Calculated properties

amorphous InGaZnO4, O atom (bonded to 1 Ga and 3 Zn; 2.45 Å from the defect) at interstitial H (charge -1; as H on metal; nearest metals Zn at 1.7 Å, Zn at 1.8 Å, In at 2.2 Å, Zn at 2.5 Å and In at 3.2 Å) by HSE06 on r2SCAN geometries (remark: such values missed their lab check; a learned potential made the glass; usually not the lowest form at this charge) => quadrupole coupling C_Q of ¹⁷O -1.81 MHz